Computed values

a fit to the RPA's screening (on r2SCAN's bands) predicts that ScTaO$_4$ (scandium tantalate) (P2$_1$/c, No. 14) has an inverse screening radius of 1.43 Å⁻¹.
a fit to the RPA's screening (on r2SCAN's bands) predicts that Zn$_3$AlPS$_3$ (Amm2, No. 38) has an inverse screening radius of 1.26 Å⁻¹.
a fit to the RPA's screening (on r2SCAN's bands) gives 2H-zinc sulphide an inverse screening radius of 1.29 Å⁻¹.
a fit to the RPA's screening (on r2SCAN's bands) predicts that Be$_2$Si$_2$C$_3$ (I$\bar{4}$m2, No. 119) has an inverse screening radius of 1.44 Å⁻¹.
a fit to the RPA's screening (on r2SCAN's bands) gives Sr$_2$AuScO$_4$ (Imma, No. 74) an inverse screening radius of 1.34 Å⁻¹.
a fit to the RPA's screening (on r2SCAN's bands) predicts that KNbTe$_2$ (P6$_3$/mmc, No. 194) has an inverse screening radius of 1.22 Å⁻¹.
a fit to the RPA's screening (on r2SCAN's bands) predicts that Li2ZnAl2(CN2)5 (C222) has an inverse screening radius of 1.29 Å⁻¹.
a fit to the RPA's screening (on r2SCAN's bands) gives ZrV2O7 (C2/c) an inverse screening radius of 1.12 Å⁻¹.
a fit to the RPA's screening (on r2SCAN's bands) gives In$_4$SeS$_3$ (R3m, No. 160) an inverse screening radius of 1.19 Å⁻¹.
a fit to the RPA's screening (on r2SCAN's bands) predicts that Lu$_2$O$_2$Se (lutetium oxyselenide) (P$\bar{3}$m1, No. 164) has an inverse screening radius of 1.42 Å⁻¹.
a fit to the RPA's screening (on r2SCAN's bands) predicts that wurtsalt ZnZrN2 (P3m1) has an inverse screening radius of 1.44 Å⁻¹.
a fit to the RPA's screening (on r2SCAN's bands) gives LaMg$_2$NbN$_4$ (P3$_1$21, No. 152) an inverse screening radius of 1.33 Å⁻¹.